Simulation summary

compound & symmetry & method & result \\
\hline
CeGaSn$_2$Cl$_8$ & P$\bar{1}$, #2 & r2SCAN+U & average Bader volume per Ce atom 20.6 Å3; average Bader volume per Ga atom 25.2 Å3; average Bader volume per Sn atom 25.1 Å3; average Bader volume per Cl atom 34.3 Å3 \\
Sr$_2$Pd$_4$Zn$_3$Al & P$\bar{4}$m2, #115 & DFT (r2SCAN) & average Bader volume per Sr atom 18.5 Å3; average Bader volume per Pd atom 25.0 Å3; average Bader volume per Zn atom 16.1 Å3; average Bader volume per Al atom 11.1 Å3 \\
LiAg$_2$Al & Fm$\bar{3}$m, #225 & DFT (r2SCAN) & average Bader volume per Li atom 3.3 Å3; average Bader volume per Ag atom 23.6 Å3; average Bader volume per Al atom 11.7 Å3 \\
Cu$_3$Mo$_2$O$_9$ & Pnma, #62 & r2SCAN+U & average Bader volume per Cu atom 9.9 Å3; average Bader volume per Mo atom 11.2 Å3; average Bader volume per O atom 15.6 Å3 \\
Sr5Pd2Au & I4/mcm & DFT (r2SCAN) & average Bader volume per Sr atom 24.2 Å3; average Bader volume per Pd atom 38.4 Å3; average Bader volume per Au atom 55.5 Å3 \\
Mo$_2$Ni$_6$P$_3$ & Pmmn, #59 & DFT (r2SCAN) & average Bader volume per Mo atom 13.2 Å3; average Bader volume per Ni atom 10.3 Å3; average Bader volume per P atom 12.8 Å3 \\
RbNaReH$_9$ & Pnma, #62 & DFT (r2SCAN) & average Bader volume per Rb atom 27.2 Å3; average Bader volume per Na atom 9.8 Å3; average Bader volume per Re atom 13.4 Å3; average Bader volume per H atom 9.1 Å3 \\
Ba$_2$Zn$_3$Al$_2$ & C2/m, #12 & DFT (r2SCAN) & average Bader volume per Ba atom 28.2 Å3; average Bader volume per Zn atom 24.2 Å3; average Bader volume per Al atom 23.1 Å3 \\
Pb$_5$Bi$_2$S$_8$ & P$\bar{3}$m1, #164 & r2SCAN+rVV10 & average Bader volume per Pb atom 24.1 Å3; average Bader volume per Bi atom 23.1 Å3; average Bader volume per S atom 28.2 Å3 \\
CaCoIrP$_2$ & I$\bar{4}$m2, #119 & DFT (r2SCAN) & average Bader volume per Ca atom 12.1 Å3; average Bader volume per Co atom 11.8 Å3; average Bader volume per Ir atom 19.1 Å3; average Bader volume per P atom 16.4 Å3 \\
La5Rh2Ga & I4/mcm & DFT (r2SCAN) & average Bader volume per La atom 26.2 Å3; average Bader volume per Rh atom 28.1 Å3; average Bader volume per Ga atom 35.5 Å3 \\
Rb$_3$BaCe$_2$S$_6$ & C2/m, #12 & r2SCAN+rVV10 & average Bader volume per Rb atom 28.8 Å3; average Bader volume per Ba atom 26.9 Å3; average Bader volume per Ce atom 19.8 Å3; average Bader volume per S atom 35.3 Å3 \\
CdBiSb & P3m1 & r2SCAN+rVV10 & average Bader volume per Cd atom 23.9 Å3; average Bader volume per Bi atom 31.9 Å3; average Bader volume per Sb atom 31.5 Å3 \\
Li$_2$W(PO$_4$)$_2$ & P2$_1$/c, #14 & r2SCAN+U & average Bader volume per Li atom 3.0 Å3; average Bader volume per W atom 11.6 Å3; average Bader volume per P atom 2.8 Å3; average Bader volume per O atom 15.7 Å3 \\
Ba$_2$Pt$_6$BSb & R$\bar{3}$m, #166 & DFT (r2SCAN) & average Bader volume per Ba atom 23.9 Å3; average Bader volume per Pt atom 21.7 Å3; average Bader volume per B atom 6.4 Å3; average Bader volume per Sb atom 20.3 Å3 \\
Ba2InGaN & P21/m & r2SCAN+rVV10 & average Bader volume per Ba atom 29.7 Å3; average Bader volume per In atom 43.4 Å3; average Bader volume per Ga atom 24.9 Å3; average Bader volume per N atom 19.0 Å3 \\
YRuSi3 & I4mm & DFT (r2SCAN) & average Bader volume per Y atom 15.0 Å3; average Bader volume per Ru atom 22.1 Å3; average Bader volume per Si atom 15.9 Å3 \\
YPt4Au & F-43m & DFT (r2SCAN) & average Bader volume per Y atom 13.7 Å3; average Bader volume per Pt atom 18.0 Å3; average Bader volume per Au atom 20.4 Å3 \\
Sr$_2$YPd$_3$Sb$_4$ & P$\bar{4}$m2, #115 & r2SCAN+rVV10 & average Bader volume per Sr atom 20.1 Å3; average Bader volume per Y atom 16.7 Å3; average Bader volume per Pd atom 24.2 Å3; average Bader volume per Sb atom 30.4 Å3 \\
C$_{12}$H$_{13}$CuN$_3$O$_8$ & P$\bar{1}$, #2 & r2SCAN+rVV10 & average Bader volume per N atom 9.9 Å3; average Bader volume per H atom 4.3 Å3; average Bader volume per Cu atom 10.0 Å3; average Bader volume per C atom 9.0 Å3; average Bader volume per O atom 16.4 Å3 \\
Na$_4$Np$_3$VS$_8$ & R$\bar{3}$m, #166 & DFT (r2SCAN) & average Bader volume per Na atom 9.3 Å3; average Bader volume per Np atom 19.9 Å3; average Bader volume per V atom 12.7 Å3; average Bader volume per S atom 31.2 Å3 \\
BaNi$_5$Ga$_3$ & Cmcm, #63 & DFT (r2SCAN) & average Bader volume per Ba atom 24.4 Å3; average Bader volume per Ni atom 14.3 Å3; average Bader volume per Ga atom 15.1 Å3 \\
C2H6N4S & C2/c & r2SCAN+rVV10 & average Bader volume per C atom 5.6 Å3; average Bader volume per H atom 3.0 Å3; average Bader volume per N atom 15.4 Å3; average Bader volume per S atom 29.3 Å3 \\
SrAl$_4$O$_7$ & C2/c, #15 & DFT (r2SCAN) & average Bader volume per Sr atom 17.7 Å3; average Bader volume per Al atom 3.5 Å3; average Bader volume per O atom 17.9 Å3 \\
Yb$_2$W$_2$C$_3$ & C2/m, #12 & DFT (r2SCAN) & average Bader volume per Yb atom 14.7 Å3; average Bader volume per W atom 16.5 Å3; average Bader volume per C atom 13.4 Å3 \\
Sc2CoSn6 & Cmmm & DFT (r2SCAN) & average Bader volume per Sc atom 13.1 Å3; average Bader volume per Co atom 14.5 Å3; average Bader volume per Sn atom 26.7 Å3 \\
La$_3$MgBi$_5$ & P6$_3$/mcm, #193 & r2SCAN+rVV10 & average Bader volume per La atom 24.1 Å3; average Bader volume per Mg atom 7.2 Å3; average Bader volume per Bi atom 38.5 Å3 \\
PuPd6Au & P4/mmm & DFT (r2SCAN) & average Bader volume per Pu atom 16.9 Å3; average Bader volume per Pd atom 16.1 Å3; average Bader volume per Au atom 18.1 Å3 \\
Ba$_3$NpPu$_2$O$_9$ & P$\bar{3}$m1, #164 & r2SCAN+U & average Bader volume per Ba atom 25.3 Å3; average Bader volume per Np atom 15.8 Å3; average Bader volume per Pu atom 15.5 Å3; average Bader volume per O atom 15.3 Å3 \\
LaZr4Zn5 & P4/mmm & DFT (r2SCAN) & average Bader volume per La atom 24.5 Å3; average Bader volume per Zr atom 17.1 Å3; average Bader volume per Zn atom 20.8 Å3 \\
Na3YIn2O6 & C2/m & DFT (r2SCAN) & average Bader volume per Na atom 8.2 Å3; average Bader volume per Y atom 12.2 Å3; average Bader volume per In atom 12.0 Å3; average Bader volume per O atom 15.6 Å3 \\
Sn$_{6}$Fe$_{6}$Er & No. 63 & DFT (r2SCAN) & average Bader volume per Er atom 15.9 Å3; average Bader volume per Fe atom 13.6 Å3; average Bader volume per Sn atom 21.4 Å3 \\